First-principles data

crystal, space group, system, method, remark, result
reaction H2* → 2 H* on Si-terminated IrSi(011) (axes b < a < c) precovered with 15.3 Si per nm², -, cell cross-section 1.57 nm^2, r2SCAN+rVV10//rev-vdW-DF2, the same calculation in rev-vdW-DF2 missed its lab check on clean surfaces' barriers; the layer is metastable; the clean surface was searched harder than the layer; the clean surface's value is doubtful, "E_TS(covered) − E_TS(clean), both relative to the gas phase 0.20 eV"
amorphous SiO2 surface model (OH coverage = 4.1 nm⁻²), -, "band of the bend of OH bonded to Hf and Si (one mode per cell) at the reacting site before the step O-H* + O-Hf(OH)3* → (O)2Hf(OH)2* + H2O (earlier: HfCl4 binds at O-H and loses Cl as HCl, then H2O replaces the grafted group's Cl with OH, releasing HCl (three times)), supercell cross-section 1.5 nm²", rev-vdW-DF2, "not checked against measurements; one small patch, and a learned potential made the glass", infrared intensity per cell for polarization perpendicular to the surface 72 km/mol
interstitial Nb in amorphous Ru72B28, -, "atom relaxed after insertion at the largest voids, unweighted mean over sites", RPBE on r2SCAN geometries, not checked against measurements; a learned potential made the glass; other atoms move most in some hops, "solution energy at the saddle point of the lowest-barrier hop, relative to bulk Nb 1.96 eV"
ligand release Al(N(CH3)2)F2* → AlF2* + N(CH3)2* on the Al-terminated D023 ZrAl3(110) slab, -, -, optB88-vdW//rev-vdW-DF2, the same calculation in rev-vdW-DF2 missed its lab check, "intrinsic activation energy of the surface step, from the adsorbed reactant 0.87 eV; energy of the activated complex relative to the reactant in the gas phase -1.82 eV"
interstitial Ni in amorphous As2Se3, -, "total cell charge 0, mean over cells of the lowest-energy site", DFT (r2SCAN), a learned potential made the glass; the guest binds to a flaw of the glass in some cells, Bader charge of Ni 0.25 e; N↑ − N↓ 0.0 Bohr magnetons
4H-carborundum, -, "defect pair of substitutional P on the Si site and a vacancy on the Si sublattice, h and k Si sites, moment 3 μB for q = 0 and 2 μB for q = -1, metastable structure for q = -1", DFT (r2SCAN), the spin is unsure; such values missed their lab check, "reorganization energy in charge state 0, from the optimized geometry of charge state -1 0.26 eV; dimensionless Huang–Rhys coupling constant S for the defect relaxing in charge state 0 from its charge -1 geometry 3.7; effective phonon frequency ħΩ for charge state 0 in the 0/-1 configuration coordinate diagram 59 meV; reorganization energy in charge state -1, from the optimized geometry of charge state 0 0.26 eV; dimensionless Huang–Rhys coupling constant S for the defect relaxing in charge state -1 from its charge 0 geometry 3.6; effective phonon frequency ħΩ for charge state -1 in the 0/-1 configuration coordinate diagram 61 meV"
a Si dangling bond (backed by two Si and one O) with added O near the interface of HfO2/SiO2 on Si(001), -, "0.5 Å into the Si from interface 4, the lower (001) face of Si against SiO2", DFT (r2SCAN), "one site in one model; the site was built around H, so may be tight; a lower structure may be missing; the passivant also bonds to other atoms; includes a wider rearrangement of the stack; not checked against measurements", "defect passivation energy with chemical potentials set by O2 molecules (Fermi energy at Si midgap, negative if exothermic) -3.77 eV; passivation energy using H2O, liberating H2, negative when exothermic, with E_F at gap centre of Si -1.29 eV"
Re (rhenium), P6_3/mmc, "vacancy-mediated Na diffusion, Re-site substitutional–vacancy pair, vacancy also on the Re site", RPBE on r2SCAN geometries, not checked against measurements, "migration barrier within the (001) plane 1.54 eV; upper bound on the migration barrier for three-dimensional diffusion 1.71 eV; E_saddle,max (solute hops) − E_min (solute–vacancy pair) 0.30 eV; vacancy–solute binding energy, positive for attraction 0.49 eV"
gas-phase dissociation Fe(CO)3(NCMe)⁺ → Fe(CO)2(NCMe)⁺ (rearranged) + CO, -, NCMe: acetonitrile, ωB97M-V//ωB97X-D3(BJ), not checked against measurements; far from the other functionals; a ground state's spin is unsure, dissociation energy D_0 0.91 eV
amorphous In-Ga-Zn oxide (In:Ga:Zn = 10:1:1), -, "17 O atoms (those within 4 Å of the defect) at an O vacancy holding two H (charge 0; as two H on metals; the missing O was bonded to 3 In and 1 Ga; nearest metals Ga at 1.8 Å, In at 2.3 Å, In at 2.4 Å, In at 2.5 Å and In at 3.6 Å)", DFT (r2SCAN), not checked against measurements; a learned potential made the glass; includes a lasting rearrangement of the glass, "mean O 1s binding energy shift in the initial-state approximation, relative to the same atoms without the defect -0.11 eV"
amorphous ternary oxide containing indium and gallium in a mole ratio of 1 to 2, -, "Ga atom (bonded to 5 O at 1.83 to 2.32 Å), quenched, defect-free, sample ID 6", HSE06 on r2SCAN geometries, such values missed their lab check; a learned potential made the glass, ⁷¹Ga C_Q 27.2 MHz
amorphous ternary oxide containing gallium and zinc in a mole ratio of 1 to 5, -, "Zn atom (bonded to 5 O; 2.78 Å from the defect) at interstitial H (charge +1; as a hydroxyl; nearest metals Zn at 2.4 Å, Zn at 2.5 Å, Zn at 2.6 Å, Zn at 2.8 Å and Zn at 2.8 Å)", HSE06 on r2SCAN geometries, such values missed their lab check; a learned potential made the glass, ⁶⁷Zn quadrupolar coupling constant C_Q -27.1 MHz